compound; space group; system; theory; remark; result
NaICl2; R-3m; neutral I-on-Na antisite defect (INa), supercell of 28 atoms; GW (G₀W₀@r2SCAN); -; theoretical largest gap near EF 1.788 eV
Zr4N3O; Cmmm; -; DFT (LDA); doubtful: it includes the strain energy of another functional's geometry; heat of formation -2.36 eV atom⁻¹
Ni3Cu4; C2/m; (100) surface, 12.3 Å film; BEEF-vdW; doubtful: it includes the strain energy of another functional's geometry; specific surface energy 1.68 J/m²
CrPt5; Cmmm; (010) slab, 17.5 Å thick; DFT (r2SCAN); -; WF 5.40 eV
Y2ScCu3; P4/mmm; (101) slab, 15.9 Å thick; SOGGA; -; WF 3.38 eV
Ti3HfCN3; Amm2; Zr substituting for Ti (next to 1 C and 5 N), 16.7% Zr; DFT (LDA); -; electronic DOS in a window of about ±0.4 eV centered on the Fermi energy 0.353 states/eV per atom
Co7Ga3; C2/m; (100) slab, 11.3 Å thick; PBEsol+DMFT; doubtful: the cells may differ in a second way, such as a distortion that only some of them made, so their differences needn't come from the stated change; "largest local d moment surviving at long times in the paramagnet 0.912 Bohr magnetons; instantaneous d-shell moment (maximum over sites) 1.619 Bohr magnetons; quasiparticle mass enhancement 2.227"
ZnInNO; Pmc21; (010) slab, 11.6 Å thick; TM; -; electron affinity 5.12 eV
Cu7GaAl4; P-1; (001) slab, 19.0 Å thick; DFT (PBEsol); -; specific surface energy 1.20 J/m²
MoGe5N8; Pmma; two solute atoms near each other; MS0; doubtful: the moment doesn't fit the electron count, so bands are partly filled on this k-mesh; theoretical energy gap between occupied and unoccupied states 0.000 eV
Y2RuCo; Fm-3m; -; HSE12s; -; "electronic DOS in a window of about ±0.2 eV centered on the Fermi energy 0.403 states/eV per atom; Fermi velocity averaged over the Fermi surface 7.920 10⁵ m/s"
In7FeSe8; Cm; well-separated dopants; HSE06+D3(BJ); -; "theoretical largest gap near EF 0.208 eV; theoretical energy gap between occupied and unoccupied states 0.208 eV; total spin magnetic moment of the cell 8 Bohr magnetons; largest atomic spin magnetic moment 3.717 Bohr magnetons"
Pt4MgGa5; Cm; -; HSE12s+SOC; -; electronic DOS in a window of about ±0.4 eV centered on the Fermi energy 0.220 states/eV per atom
Pb7Se4Te3; Immm; neutral missing Te atom (VTe) (site 1 of 2), supercell of 28 atoms; DFT (PBEsol); -; theoretical energy gap between occupied and unoccupied states 0.000 eV
ordered GaSe0.5S0.5; R3m; -; DFT (LDA); -; "theoretical largest gap near EF 1.074 eV; theoretical energy gap between occupied and unoccupied states 1.074 eV"
MnZnTi2O6; R3; Zn-site In (InZn), substituted fraction x = 1/4; PBEsol+U; doubtful: the run may have ended in a false, metastable or unconverged electronic or spin state; total spin magnetic moment of the cell 21 Bohr magnetons
Cu4Ge2Se5S; P1; -; r2SCAN+D3(BJ)-ATM; -; heat of formation -0.30 eV atom⁻¹
ordered In0.75Ga0.25As0.625Sb0.375; Pm; As-site Si (SiAs) (site 3 of 5), substituted fraction x = 1/10; DFT (r2SCAN); -; substitutional energy 1.42 eV
Y3RhSi3; P-1; neutral missing Y atom (VY) (16-fold site), supercell of 28 atoms; hybrid DFT (HSE06); -; electronic DOS in a window of about ±0.4 eV centered on the Fermi energy 0.457 states/eV per atom
Cs2GeF2BrCl3; Fmm2; -; hybrid DFT (HSE06); -; "crystal density 3.384 g/cm3; mean distance to the closest neighbouring atom 2.452 angstrom; lattice constant a 10.48 angstrom; b-axis lattice constant 10.39 angstrom; c-axis length 10.15 angstrom; mean nearest-neighbour (NN) separation for chlorine 2.301 angstrom"
W2S3; P21/m; -; SOGGA11; -; volume per atom 16.2 Å^3/atom
Co5Cu2; R-3m; -; SevenNet-l3i5 (machine-learned potential); -; lowest Γ-point phonon frequency excluding acoustic modes (imaginary reported as negative) 53.43 cm-1
Hf7TaC6N2; Cm; -; DFT (PBEsol); -; electronic DOS in a window of about ±0.4 eV centered on the Fermi energy 0.216 states/eV per atom
ZrPd2Cu; Pmmn; (100) slab, 6.8 Å thick; r2SCAN+SOC; -; WF 4.20 eV
Pd5Ag2CuAuSn3; Cm; -; DFT (PBEsol); -; "electronic DOS in a window of about ±0.4 eV centered on the Fermi energy 0.379 states/eV per atom; Voigt–Reuss–Hill shear modulus 28.61 GPa; Young's modulus (Voigt–Reuss–Hill average) 80.17 GPa; mixing enthalpy with respect to Imm2 Pd5Ag2Cu2Sn3 and Imm2 Pd5Ag2Au2Sn3 -0.427 meV/atom; Poisson's ratio (Voigt–Reuss–Hill average) 0.401; longitudinal wave speed cL in a polycrystal 3.881 km s⁻¹"
Co2NiCu2; I4mm; (110) surface, 6.9 Å film; hybrid DFT (HSE06); -; theoretical electronic band gap 0.00 eV
RbK4CuSb2; R-3m; -; DFT (PBEsol); -; "elastic constant C13 4.74 GPa; elastic constant C33 42.12 GPa; elastic constant C44 1.40 GPa; Poisson's ratio (Voigt–Reuss–Hill average) 0.354"
Cd2Zn4S3Se3; Pmm2; Te substituting for Se (site 2 of 3), 1 in 6; PBEsol+D3; -; "theoretical largest gap near EF 1.080 eV; theoretical energy gap between occupied and unoccupied states 1.080 eV"
Ta2AlO6; P42/mnm; (100) slab, 9.3 Å thick; DFT (r2SCAN); -; specific surface energy 1.08 J/m²
ScCoSn4; Fmmm; Co-site Zn (ZnCo), substituted fraction x = 1/4; WC; doubtful: it includes the strain energy of another functional's geometry; substitutional energy 0.80 eV
Nb8CN3; P-3m1; neutral C-on-N antisite (site 2 of 2), 48-atom cell; DFT (r2SCAN); -; electronic DOS in a window of about ±0.4 eV centered on the Fermi energy 0.413 states/eV per atom
Rh3CoGa4; P4/mmm; -; hybrid DFT (HSE06); -; total magnetic moment per atom 0.15 μB/atom